DFT (LDA) run on AgCd2GaO4 in I-42m finished: density of states within about 0.2 eV of the Fermi energy = 0.263 states/eV per atom
r²SCAN+rVV10 run on SrPdAl₃ in I4mm, (100) slab, thickness t = 13.0 Å finished: surface energy per unit area = 1.24 J m⁻²
r²SCAN+D3(BJ)-ATM run on Ti2GaC MAX phase in P63/mmc, Se substituting for C, 1 in 8 finished: density of states within about 0.4 eV of the Fermi energy = 0.404 states/eV per atom
DFT-PBEsol run on PdWP2 in P63/mmc, (11-20) surface, 8.5 Å film finished: surface energy per unit area = 1.88 J m⁻²
optB88-vdW run on CaIrNi in C2/m, Ni_Ir[0] defect, 36-atom cell, chemical potentials of the pure elements (remark: doubtful: it includes the strain energy of another functional's geometry) finished: E_form = 0.45 eV
DFT-HSE06 run on Ca₄In₈O₁₅N in P1 finished: calculated gap between the highest occupied and lowest unoccupied levels = 1.940 eV, max. atomic spin moment ms = 0.700 Bohr magnetons
DFT-HSE06 run on B₅N₄As in Imm2, Si_B defect (next to 4 N), 1/25 substitution (remark: doubtful: the cell isn't fully relaxed) finished: density of states within about 0.4 eV of the Fermi energy = 0.038 states/eV per atom
DFT-r2SCAN run on RuIr in Pmma, (001) slab, thickness t = 4.7 Å (remark: doubtful) finished: density of states within about 0.2 eV of the Fermi energy = 1.047 states/eV per atom
DFT-r2SCAN run on NiAgCu2In2 in P3m1, (11-20) surface, 8.8 Å film finished: average nearest-neighbour interatomic distance = 2.622 Å, film thickness (nucleus to nucleus) = 7.234 Å, shortest interatomic distance = 2.575 Å
HISS run on β-V₂O₅, Ir_V defect (4-fold site), 1/8 substitution finished: calculated largest eigenvalue gap in the neighborhood of the Fermi level = 2.120 eV, calculated gap between the highest occupied and lowest unoccupied levels = 2.120 eV, total spin magnetic moment of the cell = 2 Bohr magnetons, max. atomic spin moment ms = 0.893 Bohr magnetons; vs experiment: undoped V2O5 (Pmmn): band gap 2.23 eV
DFT-HSE06 run on Y₂TaPt₄Ge₃ in C222, In_Ge defect (5-fold site), 1/9 substitution finished: ΔE_sub = 1.06 eV
DFT-HSE06 run on Mn₂Fe₂Co in Fmmm, (010) slab, thickness t = 7.9 Å finished: magnetic moment per atom = 2.99 μB/atom